Simulation summary

Compound & Symmetry & Theory & Remark & Excess enthalpy over a mechanical mixture of C2 Ti2GeSi3 and C2 Ti2GeNi3 [meV atom⁻¹] \\
\hline
Ti4Ge2Ni5Si & C2 & optB88-vdW & doubtful: it includes the strain energy of another functional's geometry & 27.08 \\